Simulation summary

Task: estimate the r2SCAN+U result for CrSiF6 in P-1.
Answer: electron effective mass along [001] 4.1 m_e and effective electron mass in the a direction 9.3 m_e

Task: estimate the r2SCAN result for AuBa₂Zn in P4/mmm.
Answer: density of states at the Fermi level 1.10 per eV per atom

Q: What does r2SCAN+rVV10 give for Ag₂BaCrSe₄ in I222?
A: The density of states at the Fermi level is 0.15 per eV per atom.

Q: What does r2SCAN give for gersdorffite-P213 (nickel arsenide sulfide)?
A: The ε2^inter(3 eV) is 23 and the ε2^inter(5 eV) is 7.3.